Y2RuNi (P4/mmm), Lu substituting for Y, 1 in 16; r²SCAN+SOC; electronic DOS in a window of about ±0.4 eV centered on the Fermi energy: 0.442 states/eV per atom
PdTe2 (P-3m1), B substituting for Te, 1 in 18; r²SCAN+D3(BJ); electronic DOS in a window of about ±0.4 eV centered on the Fermi energy: 0.439 states/eV per atom
YZr2Ga9 (P4/mmm), Ta substituting for Zr, 1 in 4; HSE06; electronic DOS in a window of about ±0.4 eV centered on the Fermi energy: 0.339 states/eV per atom
CoPdO3 (R-3), neutral O vacancy, 40-atom cell; r²SCAN; electronic DOS in a window of about ±0.4 eV centered on the Fermi energy: 0.611 states/eV per atom